DFT results

Task: estimate the r2SCAN+rVV10 result for the band of the rock of CH3 bonded to C (mixed with the bend of CH bonded to two C and Ru; 2 modes per cell) at the reacting site after the step Ru(EtCp)2 → C14H17Ru* + H* (Ru(EtCp)2 dissociates at a C-H bond of an ethyl's CH3) on uncovered (111) face of iridium (simulation cell of 1.0 nm²) (remark: not checked against measurements; the product may have lower forms).
Answer: integrated IR absorption intensity per cell, polarised along the surface normal 0.4 km/mol

Task: estimate the DFT (PBEsol) result for the band of the umbrella of CH3 bonded to Si (3 modes per cell) at the reacting site before the step O-SiMe3* + Si2Cl6 → O-Si(SiCl3)Cl2* + SiMe3Cl (earlier: SiMe3(NMe2) binds at O-H and loses NMe2 as HNMe2; SiCl3 = trichlorosilyl) on hydroxylated (101) face of α-cristobalite SiO<sub>2</sub> with 4.9 OH nm⁻² present as single silanols (simulation cell of 1.6 nm²) (remark: not checked against measurements).
Answer: integrated IR absorption intensity per cell, polarised along the surface normal 21 km/mol

Q: What does rev-vdW-DF2 give for the band of the twist of CH2 bonded to C and three Ru (one mode per cell) at the reacting site before the step ZnEt* → Zn* + Et* (earlier: ZnEt2 dissociates at its bond to Et) on uncovered (0001) face of ruthenium (simulation cell of 1.0 nm²) (remark: not checked against measurements)?
A: The integrated IR absorption intensity per cell, polarised along the surface normal is 0.0 km/mol.

Task: estimate the DFT (PBEsol) result for the band of the wag of NH2 bonded to two Si (one mode per cell) at the reacting site after the step N-MoF5* + NH3 → N-MoF4(NH2)* + HF (earlier: MoF6 binds at N-H and loses F as HF; one surface proton had also moved) on β-Si3N4(0001) with 6.0 NH2 and 6.0 NH per nm² (1.5 nm² cell) (remark: not checked against measurements; the product may have lower forms).
Answer: integrated IR absorption intensity per cell, polarised along the surface normal 13 km/mol